Calculated properties

AuCu$_2$ intermetallic (Fd$\bar{3}$m, #227) was studied in PBEsol, where its bulk modulus equals 165 GPa.
Within PET-OMat-S (machine-learned potential), InGaBAs3 (Imm2) is found to have a bulk modulus of 70 GPa.
Within PET-MAD-S 1.6 (machine-learned potential), AlB2-type NbB2 (P6/mmm) is found to have a bulk modulus of 198 GPa.
Within PET-OMat-S (machine-learned potential), YMgGe (yttrium magnesium germanide) (P6$_3$/mmc, #194) is found to have a bulk modulus of 62 GPa.
Hf2ZrTaN4 (I-4m2) was studied in PBEsol, where its bulk modulus equals 298 GPa.
Experimentally, NaBr (Fm-3m) has a bulk modulus of 19.9 GPa (NaCl structure, 298 K, adiabatic). rock-salt NaBr was studied in PBE, where its bulk modulus equals 19 GPa.
Within PET-OMAD-S (machine-learned potential), ScInSi$_2$O$_7$ (C2, #5) is found to have a bulk modulus of 160 GPa.
NbCoCuAl intermetallic (P4mm, #99) was studied in MACE-MPA-0 (machine-learned potential), where its bulk modulus equals 162 GPa.